compound; space group; method; result
Ti₉GeO₂₀; I4̄; r2SCAN+U; volume 11 Å³ per atom
Ba2WRe2O12; C2/c; DFT (r2SCAN); "density 5.54 g/cm³; energy above competing phases 27 meV/atom; cohesive energy 6.02 eV/atom"